| crystal | space group | system | functional | remark | result | observed |
|---|---|---|---|---|---|---|
| TiNi2Pt | P4/mmm | - | mBEEF | - | volume per atom 12.5 Å³ per atom | - |
| monoclinic ordered ZnS₀.₅Se₀.₂₅Te₀.₂₅ | C2 | - | PET-OMAD-S (machine-learned potential) | - | energy relative to the I4̄2m ordering -9.522 meV/atom | - |
| rhombohedral Nb₂V₃Mo | R3̄m | -2% biaxial strain in the (0001) plane | hybrid DFT (HSE06) | - | total energy per atom referenced to zero strain 12.71 meV/atom; average in-plane stress (tensile positive) -6.646 GPa | - |
| rhombohedral CdSnBr₆ | R3̄ | - | vdW-DF-cx | - | theoretical band gap Eg 0.87 eV | - |
| tetragonal Zr₃Pd₄Sb₂As₂ | I4̄2m | - | DFT (r2SCAN) | - | electron effective mass 0.29 mₑ | - |
| orthorhombic TaWIrNi₅ | Amm2 | - | hybrid DFT (HSE06) | - | theoretical band gap Eg 0.00 eV | - |
| trigonal KCdBiBr₆ | P312 | - | PET-OMAD-S (machine-learned potential) | - | Voigt–Reuss–Hill shear modulus 4.20 GPa; VRH Young's modulus 11.32 GPa; C11 26.19 GPa; C12 15.25 GPa; C13 8.84 GPa; C33 10.62 GPa | - |
| monoclinic Cu₂CdSiS₃Te | Cm | - | PBEsol+D3(BJ) | - | theoretical min. direct gap 0.842 eV | - |
| tetragonal Sr₂CuO₂ClI | I4mm | - | PET-OMat-S (machine-learned potential) | - | Voigt–Reuss–Hill shear modulus 20.38 GPa; VRH Young's modulus 51.18 GPa; C11 118.9 GPa; C12 47.26 GPa; C13 16.39 GPa; C33 23.58 GPa | - |
| trigonal Zr₂TiVS₈ | P3̄m1 | - | rev-vdW-DF2 | - | magnetization M 0.08 μB per atom | - |
| monoclinic Ti₃Co₃NiPtAl₂ | Cm | -3.6% uniaxial strain along [010], other dimensions held | DFT (PBEsol) | - | electronic density of states near the Fermi level (within about 0.2 eV) 0.748 states/eV per atom; degree of spin polarisation around EF 5.71 %; maximum atom-resolved spin moment 0.572 Bohr magnetons; total energy per atom referenced to zero strain 17.42 meV/atom; uniaxial tensile stress (negative in compression) -11.80 GPa | - |
| cubic Sr₆TaO₈ | Fm3̄m | - | LAK | - | theoretical band gap Eg 0.00 eV | - |
| cubic yttrium zirconate | Fd3̄m | +2.4% uniaxial strain along [001] | hybrid DFT (HSE06) | - | theoretical min. direct gap 4.467 eV; total energy per atom referenced to zero strain 6.078 meV/atom; uniaxial tensile stress (negative in compression) 6.478 GPa | - |
| cubic Ag₄InBi | F4̄3m | - | DFT (r2SCAN) | - | bulk modulus 75 GPa | - |
| monoclinic HfZr₂PtTe₈ | P2/m | - | DFT (LDA) | doubtful: it includes the strain energy of another functional's geometry | formation energy -0.67 eV atom⁻¹ | - |
| α-PbO2-type tin dioxide | - | -1.5% biaxial strain in the (100) plane | SCAN | - | electron effective mass 0.21 mₑ | unstrained SnO2 (P42/mnm): electron mass = 0.3 m_e (density-of-states) |
| monoclinic Fe₁₀CoPd | C2/m | -1% uniaxial strain along [010] | r2SCAN+rVV10 | - | magnetization M 2.49 μB per atom | - |
| tetragonal Sr₆CSCl₆ | P4/mmm | - | DFT (PBEsol) | - | Voigt–Reuss–Hill shear modulus 22.05 GPa; VRH Young's modulus 55.56 GPa; C11 95.75 GPa; C12 12.04 GPa; C13 12.79 GPa; C33 81.09 GPa | - |
| trigonal Zr₃Se₂Te₄ | P3̄m1 | -2.25% biaxial strain in the (0001) plane | r2SCAN+D3(BJ) | doubtful | total energy per atom referenced to zero strain 8.987 meV/atom | - |
| monoclinic BaLaNiSbO₆ | Cm | - | PBE0-1/3 | - | theoretical band gap Eg 5.81 eV | - |
| monoclinic C₁₀H₂I₂O₂S₂ | P2₁/c | at 4.5 GPa | HSE12 | - | theoretical min. direct gap 1.102 eV; hole effective mass mh* harmonically averaged over directions 0.976 mₑ | - |
| tetragonal Ni₃Au | I4/mmm | on the lattice of Ni3Cu | hybrid DFT (HSE06) | - | theoretical band gap Eg 0.00 eV | - |
| monoclinic SiBiTe₃ | P2₁/m | - | r2SCAN+rVV10 | - | volume per atom 31.2 Å³ per atom | - |
| trigonal HfTi₃MoS₁₀ | P3m1 | on the lattice of HfTi3MoSe10 | MS-B86bl | - | electronic density of states near the Fermi level (within about 0.4 eV) 0.305 states/eV per atom | - |